DFT results

CrPtPdNi (F222), neutral Ni-on-Pt antisite, 32-atom cell, from the pure elements
functional: rMS-RPBEl
remark: doubtful: it includes the strain energy of another functional's geometry
defect formation energy: 0.72 eV

HfPt4Se10 (P-3m1), neutral H interstitial, 45-atom cell, from the pure elements
functional: r²SCAN+D3(BJ)-ATM
remark: doubtful: it includes the strain energy of another functional's geometry
defect formation energy: 0.98 eV

VMo₃Te₈ (P-6m2), neutral Te vacancy (Vac(Te)) (site 3 of 4), 36-atom simulation cell, with respect to the elemental phases
functional: SOGGA
remark: doubtful: it includes the strain energy of another functional's geometry
defect formation energy: 2.33 eV

CsB3H8 (Cmcm), neutral H interstitial, 72-atom cell, from the pure elements
functional: MS0
remark: doubtful: it includes the strain energy of another functional's geometry
defect formation energy: 2.46 eV

Pb₂PtCaO₆ (Cmmm), neutral Ca-on-Pb antisite defect (Ca(Pb)), 30-atom simulation cell, with respect to the elemental phases
functional: r²SCAN+SOC
remark: doubtful: it includes the strain energy of another functional's geometry
defect formation energy: -3.99 eV

Mo₂WNbSe₈ (Cm), neutral Se vacancy (V(Se)) (site 4 of 8), 24-atom simulation cell, with respect to the elemental phases
functional: r2SCAN
remark: doubtful: it includes the strain energy of another functional's geometry
defect formation energy: 3.24 eV

Zn₅CdO₆ (C222), neutral O vacancy (V(O)) (next to 1 Cd and 3 Zn), 24-atom simulation cell, with respect to the elemental phases
functional: HSE06
remark: doubtful: it includes the strain energy of another functional's geometry
defect formation energy: 3.33 eV

GaNi₃Pt₄ (C2/m), neutral Ni vacancy (V(Ni)) (next to 4 Ni and 8 Pt), 32-atom simulation cell, with respect to the elemental phases
functional: SOGGA
remark: doubtful: it includes the strain energy of another functional's geometry
defect formation energy: 1.40 eV

Si₅C₇ (Pm), neutral C vacancy (V(C)) (site 6 of 7), Si-rich environment, 24 atoms per supercell
functional: WC
remark: doubtful: it includes the strain energy of another functional's geometry
defect formation energy: 1.98 eV

Hf₂GeAs₃ (P-4m2), neutral Hf vacancy (V(Hf)), 24-atom simulation cell, with respect to the elemental phases
functional: PBEsol
defect formation energy: 4.50 eV

Ga₇Fe₅Zr (C2), neutral Ga vacancy (V(Ga)) (next to 4 Fe and 6 Ga), 26-atom simulation cell, with respect to the elemental phases
functional: HSE06
remark: doubtful: it includes the strain energy of another functional's geometry
defect formation energy: 1.09 eV

SnPd₈Pt₂ (P-1), neutral Pd vacancy (V(Pd)) (site 1 of 4), 33-atom simulation cell, with respect to the elemental phases
functional: r2SCAN
defect formation energy: 1.11 eV

antimony phosphide (R3m), neutral P vacancy (V(P)), Sb-rich environment, 32 atoms per supercell
functional: HSE06+D3(BJ)
remark: doubtful: it includes the strain energy of another functional's geometry
defect formation energy: 1.85 eV

lutetium oxyselenide (P6₃/mmc), neutral Se vacancy (V(Se)), 30-atom simulation cell, with respect to the elemental phases
functional: HSE06
remark: doubtful: it includes the strain energy of another functional's geometry
defect formation energy: 4.53 eV

As2OS2 (P1), neutral O vacancy (site 2 of 2), 30-atom cell, from the pure elements
functional: r²SCAN+D3(BJ)
defect formation energy: 2.74 eV

AgCd3PS6 (Cc), neutral Cd interstitial, 44-atom cell, from the pure elements
functional: HSE06
remark: doubtful: it includes the strain energy of another functional's geometry
defect formation energy: 1.23 eV

Hf6RuIn2 (P-62m), neutral Ru-on-Hf antisite (14-fold site), 27-atom cell, from the pure elements
functional: PET-MAD-S 1.6 (machine-learned potential)
defect formation energy: 0.94 eV

V₂PdS₂Se₄ (C2/m), neutral Pd-on-S antisite defect (Pd(S)), 27-atom simulation cell, with respect to the elemental phases
functional: rVV10
defect formation energy: 1.63 eV

Ba₈Sb₅Te (I-4), neutral Te-on-Sb antisite defect (Te(Sb)) (site 1 of 2), 28-atom simulation cell, with respect to the elemental phases
functional: OFR2
remark: doubtful: it includes the strain energy of another functional's geometry
defect formation energy: -1.94 eV

InCu₆O₈Cl (Fm-3m), neutral Cu vacancy (V(Cu)), 32-atom simulation cell, with respect to the elemental phases
functional: HSE06
remark: doubtful: it includes the strain energy of another functional's geometry
defect formation energy: 2.30 eV

TiZnGa (P-6m2), neutral Ga-on-Ti antisite, 36-atom cell, from the pure elements
functional: PBEsol
defect formation energy: 1.45 eV

Zn₂Zr₃Sc₂ (R3m), neutral Zn vacancy (V(Zn)) (next to 6 Sc, 3 Zn and 2 Zr), 28-atom simulation cell, with respect to the elemental phases
functional: LDA
remark: doubtful: it includes the strain energy of another functional's geometry
defect formation energy: 2.20 eV

Al₄PtCeGe₂ (R-3m), neutral Ce-on-Al antisite defect (Ce(Al)) (4-fold site), 32-atom simulation cell, with respect to the elemental phases
functional: SevenNet-l3i5 (machine-learned potential)
defect formation energy: 0.95 eV

Mn₂FeS₄ (Cm), neutral Fe vacancy (V(Fe)), 28-atom simulation cell, with respect to the elemental phases
functional: PET-OMat-S (machine-learned potential)
remark: doubtful
defect formation energy: 1.40 eV